Y-doped tetragonal (P42/nmc) Hf<sub>0.5</sub>Zr<sub>0.5</sub>O<sub>2</sub> with Y on 6.25% of cation sites and compensating vacancies on 1.56% of O sites, clamped to the polar phase's (001) plane at -3% biaxial strain, in its own lowest orientation, one quasi-random Hf15Zr15Y2O63 cell | DFT (LDA) (remark: the same calculation in r2SCAN+rVV10 missed its lab check) | energy relative to the polar Pca21 film: -29.8 meV per formula unit